Simulation summary

tetragonal Ti5RuFe4 [P4/mmm], +1.6% uniaxial strain parallel to [110] | BEEF-vdW | calculated band gap: 0.00 eV
cubic WCo4Pt [F-43m] | HSE (remark: doubtful) | E_form: -0.08 eV per atom
hexagonal Ta4AuC2As [P-6m2] | PET-MAD-S 1.6 (machine-learned potential) | average volume per atom: 14.5 Å3/atom
trigonal Cs3Na3P2 [P3m1] | MACE-MPA-0 (machine-learned potential) | E_form: -0.24 eV per atom